Computed values

rev-vdW-DF2 run on decomposition of SiH₂I₂* into SiH₂I* and I* over Si-terminated C54 TiSi₂(111) with CH₃ preadsorbed at 10.3 × 10¹⁴ cm⁻², surface cell area 1.36 nm² (remark: the layer has a lower arrangement that the search missed; the surface itself rearranges; counts from the reactant's rearranged layer; may include a further rebuilding of the surface; the barrier may be too low, as DFT didn't follow the whole path) finished: I-Si separation at the saddle point for the dissociating bond = 3.61 Å, imaginary frequency of the transition state (magnitude, rigid slab) = 48 cm^-1, q_Bader(ads) at the TS = -0.59 e, ZPE correction to the forward barrier = -0.08 eV